rev-vdW-DF2 run on HfZr3Si2Ge2 (Pm, No. 6) finished: heat of formation = -0.84 eV/atom